bond scission in MoCl$_3$* yielding MoCl$_2$* + Cl* on hexagonal MoSi$_2$(10$\bar{1}$1) terminated by Si atoms; harmonic transition-state theory on r²SCAN+rVV10//rev-vdW-DF2 (remark: the same calculation in rev-vdW-DF2 missed its lab check on barriers; a bond is so stretched that an adsorbate may be little more than its pieces; no saddle, as the path falls straight to the products); log₁₀(k_−1/s⁻¹), reverse step, per site with θ = 1 for each reacting adsorbate, T = 300 °C: 2.4
the reaction Sc(cyclo[C(CH2)CHCHCHCH])(MeCp)2* → Sc(MeCp)2* + cyclo[C(CH2)CHCHCHCH]* on Al/Sc-terminated Al3Sc(111); harmonic transition-state theory on r²SCAN+rVV10//rev-vdW-DF2 (remark: the same calculation in rev-vdW-DF2 missed its lab check on barriers; the path may rise further; the path may not begin at the reactant's pose; only an estimate, as no saddle converged); log₁₀(k_−1/s⁻¹), reverse step, per site with θ = 1 for each reacting adsorbate, T = 300 °C: 5.3
the reaction Ru(acac)* → Ru* + acac* on Ru(10-11), acac: acetylacetonate; harmonic transition-state theory on optB88-vdW//rev-vdW-DF2 (remark: the same calculation in rev-vdW-DF2 missed its lab check on barriers; the barrier may be too low, as DFT didn't follow the whole path); log₁₀(k_−1/s⁻¹), reverse step, per site with θ = 1 for each reacting adsorbate, T = 300 °C: 5.7
elementary step Si$_3$H$_8$(ads) + Cl(ads) → SiH$_3$SiH$_2$SiH$_2$(ads) + HCl(ads) on the Si-terminated (110) surface of Mo$_3$Si; harmonic transition-state theory on rev-vdW-DF2 (remark: this method missed its lab check on barriers; an adsorbate has partly split); log₁₀(k_−1/s⁻¹), reverse step, per site with θ = 1 for each reacting adsorbate, T = 300 °C: 9.3
the reaction AlH(CH3)2Cl* + Ti(CH3)Cl2* → Ti(CH3)2Cl2* + AlH(CH3)Cl* on Al-terminated γ-TiAl(110); harmonic transition-state theory on r²SCAN+rVV10//rev-vdW-DF2 (remark: the same calculation in rev-vdW-DF2 missed its lab check on barriers; close to its periodic image, so may depend on the cell's size; a lower path, on which other bonds change too, may exist; the barrier may be far too high, as the path may not begin at the reactant's lowest pose; only an estimate, as no saddle converged; the slab's lower magnetic state isn't used); log₁₀(k_−1/s⁻¹), reverse step, per site with θ = 1 for each reacting adsorbate, T = 300 °C: 2.6
surface reaction BH$_2$OC(CF$_3$)(CHC(CF$_3$)(O))(ads) → hfac(ads) + BH$_2$(ads) on Rh(111), hfac: hexafluoroacetylacetonate; harmonic transition-state theory on rev-vdW-DF2 (remark: this method missed its lab check on barriers; the barrier may be far too high, as the path may not begin at the reactant's lowest pose); log₁₀(k_−1/s⁻¹), reverse step, per site with θ = 1 for each reacting adsorbate, T = 300 °C: 8.0; log10 of the reaction probability per incident gas molecule at 300 °C: 0.0
CH$_3$OH* dissociation to CH$_2$OH* + H* on F/Mo(110) with 10.7 F atoms/nm², lateral cell area: 1.12 nm²; harmonic transition-state theory on optB88-vdW//rev-vdW-DF2 (remark: the same calculation in rev-vdW-DF2 missed its lab check on clean surfaces' barriers; the layer rearranges into a higher form than its reference, and a lower one may exist; the layer has a lower arrangement that the search missed; the barrier may be too high, as the path starts above the reactants' lowest state; counts from the reactant's rearranged layer; the top may be too high, as its layer is in a higher form than the reactant's); log₁₀(k_−1/s⁻¹), reverse step, per site with θ = 1 for each reacting adsorbate, T = 300 °C: 3.4
Al(CH$_3$)$_3$* + RhCl(CO)$_2$* → Al(CH$_3$)$_3$Cl* + Rh(CO)$_2$* on RhAl(110) (Al/Rh termination); harmonic transition-state theory on RPBE//rev-vdW-DF2 (remark: a pose with a barely broken bond is lower); log₁₀(k_−1/s⁻¹), reverse step, per site with θ = 1 for each reacting adsorbate, T = 300 °C: 7.7
the reaction SiC(CH3)(NCH3)2* → Me-amd* + Si* on Ir(111), Me-amd: N,N'-dimethylacetamidinate; harmonic transition-state theory on r²SCAN+rVV10//rev-vdW-DF2 (remark: the same calculation in rev-vdW-DF2 missed its lab check on barriers; no saddle was found on the path); log₁₀(k_−1/s⁻¹), reverse step, per site with θ = 1 for each reacting adsorbate, T = 300 °C: -13.1
NiAl(110), Al/Ni-terminated: C$_2$H$_6$* → 2 CH$_3$*; harmonic transition-state theory on RPBE//rev-vdW-DF2 (remark: the surface itself rearranges); log₁₀(k_−1/s⁻¹), reverse step, per site with θ = 1 for each reacting adsorbate, T = 300 °C: -0.2; log10 of the reaction probability per incident gas molecule at 300 °C: -29.8
splitting of SiH$_2$(CH$_3$)$_2$* into co-products SiH$_2$CH$_3$* and CH$_3$* on the (111) face of copper; harmonic transition-state theory on RPBE//rev-vdW-DF2 (remark: only an estimate, as no saddle converged); log₁₀(k_−1/s⁻¹), reverse step, per site with θ = 1 for each reacting adsorbate, T = 300 °C: 8.8; log10 of the reaction probability per incident gas molecule at 300 °C: -16.7
Cl abstraction from SiCl$_3$N(C(CH$_3$)(NCH$_3$))(CH$_3$)* by the Si-terminated RhSi(011) surface (MnP-type, b < a < c) to give SiCl$_2$N(C(CH$_3$)(NCH$_3$))(CH$_3$)* and Cl*; harmonic transition-state theory on rev-vdW-DF2 (remark: this method missed its lab check on barriers; the saddle is mainly another motion than the bond's breaking); log₁₀(k_−1/s⁻¹), reverse step, per site with θ = 1 for each reacting adsorbate, T = 300 °C: -6.9; log10 of the reaction probability per incident gas molecule at 300 °C: -0.4
the reaction CH3CH2C(O)CHCHCHCH* → CH3CHC(O)CHCHCHCH* + H* on Ni(111); harmonic transition-state theory on rev-vdW-DF2 (remark: this method missed its lab check on barriers; close to its periodic image, so may depend on the cell's size); log₁₀(k_−1/s⁻¹), reverse step, per site with θ = 1 for each reacting adsorbate, T = 300 °C: 8.2
CHCHCHCHC* → CHCHCHC* + CH* step on ruthenium/silicon-terminated CsCl-type RuSi(110); harmonic transition-state theory on r²SCAN+rVV10//rev-vdW-DF2 (remark: the same calculation in rev-vdW-DF2 missed its lab check on barriers; a lower minimum than the products' lies just after the saddle); log₁₀(k_−1/s⁻¹), reverse step, per site with θ = 1 for each reacting adsorbate, T = 300 °C: 8.3
reaction CH3C(CH2)CH2* → tmm* + H* on Mo/N-terminated β-Mo2N(001), tmm: trimethylenemethane; harmonic transition-state theory on r²SCAN+rVV10//rev-vdW-DF2 (remark: the same calculation in rev-vdW-DF2 missed its lab check on barriers; the program warned about an electronic state); log₁₀(k_−1/s⁻¹), reverse step, per site with θ = 1 for each reacting adsorbate, T = 300 °C: 5.0
the reaction Ir(C2H4)2(Cp)* → Ir(cyclo[CCHCHCHCH])(C2H4)2* + H* on Si-terminated IrSi(011) (axes b < a < c); harmonic transition-state theory on r²SCAN+rVV10//rev-vdW-DF2 (remark: the same calculation in rev-vdW-DF2 missed its lab check on barriers); log₁₀(k_−1/s⁻¹), reverse step, per site with θ = 1 for each reacting adsorbate, T = 300 °C: -7.5; log10 of the reaction probability per incident gas molecule at 300 °C: 0.0